Computed values

compound	method	remark	result
TiAl on Ge(111)	r²SCAN with HSE06 band edges	this method failed its lab check	Ec − EF at the interface 0.50 eV; EF − Ev at the interface 0.15 eV
MgRh in contact with zinc oxide (0001)	r²SCAN with HSE06 band edges	this method failed its lab check	Ec − EF at the interface 0.15 eV; EF − Ev at the interface 2.35 eV
zirconia(101) (tetragonal zirconia structure) with a rhenium(0001) overlayer	r²SCAN+rVV10 with HSE06 band edges	-	Ec − EF at the interface 1.71 eV
film of molybdenum monocarbide (10-10) on RbErO2(0001)	r²SCAN+rVV10 with HSE06 band edges	this method failed a lab check: a barrier's change between two metals on one substrate; 4f levels left out	Ec − EF at the interface 4.37 eV; EF − Ev at the interface 0.72 eV
amorphous Y0.9Al0.1O1.5 on GaN	r²SCAN with hybrid band edges	a learned potential made the glass; this method failed a lab check: barrier for electrons	conduction-band offset ΔEc (Y0.9Al0.1O1.5 relative to GaN) 1.519 eV
strontium in contact with Ga2AsP(110)	r²SCAN with HSE06 band edges	this method failed a lab check: a barrier's change between two contacts on one III–V crystal; this method failed a lab check: a barrier's change between two nitrides or other such compounds on Si or Ge	Ec − EF at the interface 0.83 eV; EF − Ev at the interface 0.97 eV
molybdenum mononitride in contact with AlGaAs2(110)	r²SCAN with HSE06 band edges	this method failed a lab check: a barrier's change between two contacts on one III–V crystal; this method failed a lab check: a barrier's change between two nitrides or other such compounds on Si or Ge	Ec − EF at the interface 0.83 eV; EF − Ev at the interface 0.91 eV
film of nickel disilicide (111) on neodymium oxide (0001)	r²SCAN+rVV10 with HSE06 band edges	this method failed a lab check: a barrier's change between two metals on one substrate; 4f levels left out	Ec − EF at the interface 0.37 eV; EF − Ev at the interface 4.90 eV
1L MoSSe (S side down)/iridium oxide (110)	r²SCAN+rVV10 with HSE06 band edges	this method failed a lab check: a barrier's change between two contacts, against spectra	Ec − EF at the interface 1.168 eV; EF − Ev at the interface 0.78 eV
Ti3AlC2 on ZnO(0001)	r²SCAN with HSE06 band edges	this method failed its lab check	Ec − EF at the interface -0.53 eV; EF − Ev at the interface 3.03 eV
film of aluminum(100) on Mg2PN3(100)	r²SCAN+rVV10 with HSE06 band edges	this method failed a lab check: a barrier's change between two metals on one substrate	Ec − EF at the interface 2.59 eV; EF − Ev at the interface 2.56 eV
film of YZn(110) on yttrium disilicate (110)	r²SCAN+rVV10 with HSE06 band edges	this method failed a lab check: a barrier's change between two metals on one substrate	Ec − EF at the interface 1.45 eV; EF − Ev at the interface 5.17 eV
yttrium monotelluride in contact with InGaAs2(001)	r²SCAN with HSE06 band edges	this method failed its lab check	Ec − EF at the interface -0.44 eV; EF − Ev at the interface 0.96 eV
film of HoHg(110) on cubic zinc sulfide (110)	r²SCAN+rVV10 with HSE06 band edges	this method failed a lab check: a barrier's change between two metals on one substrate; 4f levels left out	Ec − EF at the interface 0.95 eV; EF − Ev at the interface 2.45 eV
interface between Si0.7Zr0.3O2 and gallium nitride	r²SCAN with hybrid band edges	a learned potential made the glass; this method failed a lab check: barrier for electrons	conduction-band offset ΔEc (Si0.7Zr0.3O2 relative to GaN) 3.168 eV
film of scandium trialuminide (100) on indium arsenide (100)	r²SCAN+rVV10 with HSE06 band edges	this method failed a lab check: a barrier's change between two metals on one substrate	Ec − EF at the interface -0.37 eV; EF − Ev at the interface 0.66 eV